| crystal | space group | system | method | electronic density of states near the Fermi level (within about 0.4 eV) [states/eV per atom] |
|---|---|---|---|---|
| ScMg12 | I4/mmm, No. 139 | zinc-for-magnesium substitution (10-fold site), 2.08% Zn | HSE06 | 0.390 |